First-principles data

amorphous Si3N4 with 4.3 NH2 and 4.3 NH per nm², carrying the product of N-H* + CoCp2 → N-Co(C5H5)* + CpH, H2 adsorbed, 1.16 nm² cell | r2SCAN+rVV10 (remark: a bond of the adsorbed molecule is much longer than in the gas; includes a rearrangement of the surface; one patch of a glass that a learned potential made; the precursor's own reaction is doubtful; the reference surface relaxed to a lower form; the slab has a lower form) | change in the surface-normal dipole moment per cell on adsorption, positive if its positive end is on the vacuum side 0.23 e Å | zero-point energy (ZPE) contribution to the adsorption energy 0.18 eV | adsorption entropy from harmonic vibrational frequencies at 250 °C and 1 bar -128 J/(mol K)
bare W(110), reaction [C4H9S]* + HfCp(OMe)3 → OMe* + [C4H9S]Hf(C5H5)(OMe)2 (HfCp(OMe)3 = (cyclopentadienyl)trimethoxohafnium) at a full inhibitor layer of butanethiol (bound by BuSH → C4H9S* + ½ H2; 6.1 per nm²), less one molecule per cell,, 1.48 nm² cell, gas at 10 Pa | transition-state theory on rev-vdW-DF2//r2SCAN+rVV10 (remark: not checked against measurements; from a constrained structure, not a true saddle; the final products' energy is unknown; the reference layer relaxed to a lower form; with estimated vibrations) | common logarithm of the net per-site reaction rate in s⁻¹ at 150 °C, competition from other reactions ignored -45.4 | common logarithm of the net per-site reaction rate in s⁻¹ at 250 °C, competition from other reactions ignored -38.2 | common logarithm of the net per-site reaction rate in s⁻¹ at 350 °C, competition from other reactions ignored -33.2
amorphous HfO2 with 6.7 OH per nm², functionalized through O-H* + Ru(dmpd)2 → O-Ru(dmpd)* + Hdmpd, dmpd = dimethylpentadienyl, H2 adsorbed, 1.19 nm² cell | r2SCAN+rVV10 (remark: one patch of a glass that a learned potential made; the precursor's own reaction is doubtful) | change in the surface-normal dipole moment per cell on adsorption, positive if its positive end is on the vacuum side 0.17 e Å | zero-point energy (ZPE) contribution to the adsorption energy 0.16 eV | adsorption entropy from harmonic vibrational frequencies at 250 °C and 1 bar -124 J/(mol K)
Ru(0001), with a quarter layer of O in hcp hollows (2×2), reaction Ru(EtCp)2 → C14H17Ru* + H* (by C-H scission, with the H going to the surface's O; Ru(EtCp)2 = bis(ethylcyclopentadienyl)ruthenium) at a full inhibitor layer of aniline (bound by aniline → C6H6N* + ½ H2; 4.0 per nm²), less one molecule per cell,, 1.76 nm² cell | r2SCAN+rVV10 (remark: an unconfirmed saddle) | interatomic distance between the reacting hydrogen and oxygen atoms at the transition state 1.86 angstrom | interatomic distance between the reacting carbon and hydrogen atoms at the transition state 2.11 angstrom | interatomic distance between the reacting carbon and ruthenium atoms at the transition state 2.14 angstrom
pristine TiN(100), reaction RuO4 → RuO3* + O* at a full inhibitor layer of methanesulfonic acid (bound by MeSO3H → CH3SO3* + ½ H2; 5.6 per nm²), 1.78 nm² cell | optB88-vdW//r2SCAN+rVV10 (remark: not checked against measurements; from a constrained structure, not a true saddle; its electronic state is in doubt; the adsorbed precursor is ionized, so this holds only at about one per cell) | activation barrier from the adsorbed state 4.32 eV
clean copper (111) surface, reaction RuO4 → RuO3* + O* at a full inhibitor layer of 1-octanethiol (bound by OctSH → C8H17S* + ½ H2; 6.1 per nm²), 1.48 nm² cell, gas at 10 Pa | transition-state theory on optB88-vdW//r2SCAN+rVV10 (remark: not checked against measurements; from a constrained structure, not a true saddle; the top may be a constrained point on the way into the layer; with estimated vibrations) | common logarithm of the net per-site reaction rate in s⁻¹ at 150 °C, competition from other reactions ignored -18.7 | common logarithm of the net per-site reaction rate in s⁻¹ at 250 °C, competition from other reactions ignored -15.1 | common logarithm of the net per-site reaction rate in s⁻¹ at 350 °C, competition from other reactions ignored -12.5
amorphous SiO2 with 4.1 OH per nm², reaction O-H* + Mn(iPr-amd)2 → O-Mn(iPr-amd)* + HiPr-amd (Mn(iPr-amd)2 = bis(N,N'-diisopropylacetamidinato)manganese) at a full inhibitor layer of (dimethylamino)trimethylsilane (bound by SiMe3(NMe2) + H* → SiC3H9* + C2H7N; 2.8 per nm²), 1.45 nm² cell | rev-vdW-DF2//r2SCAN+rVV10 (remark: not checked against measurements; one patch of a glass that a learned potential made; the slab has a lower form) | E(adsorbed products) − E(separated reactants) 1.50 eV | reaction energy to the fully separated products, referenced to the separated reactants 0.64 eV
amorphous MoO3 with 4.1 OH per nm² (a model of molybdenum's native oxide), reaction C4H12NSi* + H2 → C4H13NSi + H* at a full inhibitor layer of bis(dimethylamino)dimethylsilane (bound by SiMe2(NMe2)2 + H* → SiC4H12N* + C2H7N; 2.0 per nm²), 1.46 nm² cell, gas at 10 Pa | transition-state theory on HSE06-D3(BJ)//r2SCAN+rVV10 (remark: r2SCAN+rVV10 missed its lab check on layers' densities and losses; from a constrained structure, not a true saddle; one patch of a glass that a learned potential made; with estimated vibrations) | E_a(from adsorbed state, 250 °C) in the Arrhenius rate law 1.89 eV | log10 of the forward rate constant from the adsorbed state (s⁻¹) at 250 °C -6.1 | log10 of the reaction probability at 250 °C -18.7
clean molybdenum (110) surface, reaction Si(OH)(OtBu)3 → Si(OtBu)3* + OH* (Si(OH)(OtBu)3 = tris(tert-butoxy)(hydroxy)silane) at a full inhibitor layer of (dimethylamino)trimethylsilane (bound by SiMe3(NMe2) → SiC5H14N* + ½ H2; 2.0 per nm²), less one molecule per cell,, 1.54 nm² cell | optB88-vdW//r2SCAN+rVV10 (remark: not checked against measurements; from a constrained structure, not a true saddle) | apparent barrier (transition state vs. separated reactants) -0.33 eV | activation barrier from the adsorbed state 1.11 eV | ΔE_TS = E_TS(with inhibitor) − E_TS(without inhibitor), best site on each surface 1.39 eV
amorphous Al2O3 with a surface F density of 7.2 nm⁻², reaction RuCp2 → Ru(C5H5)* + C5H5* (RuCp2 = bis(cyclopentadienyl)ruthenium), 1.11 nm² cell | HSE06-D3(BJ)//r2SCAN+rVV10 (remark: not checked against measurements; a structure isn't fully relaxed; one patch of a glass that a learned potential made; the slab has a lower form) | E(adsorbed products) − E(separated reactants) 1.78 eV
Si(100)-(2×1), with one H on each dimer atom versus amorphous HfO2 with 6.7 OH per nm², initial uptake of MoO2Cl2 with no inhibitor, precursor at 10 Pa | transition-state theory on optB88-vdW//r2SCAN+rVV10 (no better than guessing on published processes) (remark: r2SCAN+rVV10 missed its lab check on sticking probabilities; first steps on ideal surfaces, not a film's selectivity; one patch of a glass that a learned potential made; the limits are for a further step that takes 1 s or no time; this approach missed its lab check on selectivity; uptake on H-terminated Si may be too low) | lower-bound log10 uptake selectivity (rate on H-terminated Si over rate on HfO2) at 250 °C -10.2 | lower-bound log10 uptake selectivity (rate on H-terminated Si over rate on HfO2) at 400 °C -8.7 | lower-bound log10 uptake selectivity (rate on H-terminated Si over rate on HfO2) at 550 °C -7.6 | upper bound of log₁₀ of the uptake rate on hydrogen-terminated silicon relative to HfO2 at 250 °C -7.0 | upper bound of log₁₀ of the uptake rate on hydrogen-terminated silicon relative to HfO2 at 400 °C -6.4 | upper bound of log₁₀ of the uptake rate on hydrogen-terminated silicon relative to HfO2 at 550 °C -5.9